Computed values

Task: estimate the SevenNet-0 (machine-learned potential) result for Cu substituting for Pd (site 2 of 3) in Y2Pd4GaSn3 (C222) (1 in 12).
Answer: substitution energy 0.8 eV

Q: What does optPBE-vdW give for Ta$_3$TiC$_4$ (11-20) (R-3m, #166) (4.7-Å-thick slab)?
A: The density of states within about 0.2 eV of the Fermi level is 0.653 states/eV per atom.

Q: What does rVV10 give for antimony replacing tellurium (site 3 of 4) in TaMo$_3$S$_4$Te$_4$ (Pm, #6) (1/8 substitution)?
A: The substitution energy is 0.9 eV.

Q: What does PET-OMat-S (machine-learned potential) give for Ru$_2$Ni$_6$Si$_3$Ge (Pm, #6)?
A: The formation energy is -0.5 eV/atom.

Q: What does PET-MAD-S 1.6 (machine-learned potential) give for TlHgCl3 (Pnma)?
A: The formation energy is -1.0 eV/atom.

Q: What does SevenNet-l3i5 (machine-learned potential) give for silver replacing gallium in wurtzite gallium arsenide (1/18 substitution)?
A: The substitution energy is 1.5 eV.

Task: estimate the SevenNet-l3i5 (machine-learned potential) result for FeCoPt$_2$ (100) (I4/mmm, #139) (7.5-Å-thick slab).
Answer: surface energy 2.0 J/m2

Task: estimate the DFT-LDA result for a neutral Ta-on-As antisite (next to 4 As, 4 Ta and 1 V) in TaVSi2As2 (P4mm) (24-atom cell).
Answer: density of states within about 0.4 eV of the Fermi level 0.369 states/eV per atom

Task: estimate the HSE result for LaNbSi$_3$ (11-20) (P6$_3$/mmc, #194) (9.3-Å-thick slab) (remark: doubtful: it includes the strain energy of another functional's geometry).
Answer: surface energy 1.8 J/m2

Q: What does r²SCAN give for NaGaSi (11-20) (P6$_3$/mmc, #194) (8.2-Å-thick slab)?
A: The ionization potential is 4.2 eV.

Task: estimate the r²SCAN result for YNiSiN (P4/nmm).
Answer: theoretical band gap 0.0 eV

Task: estimate the r²SCAN result for the neutral hydrogen vacancy in Cu$_2$PtC$_6$N$_8$H$_6$ (P-3m1, #164) (69-atom cell, μ$_i$ = μ$_i$(pure element)) (remark: doubtful: it includes the strain energy of another functional's geometry).
Answer: formation energy 2.0 eV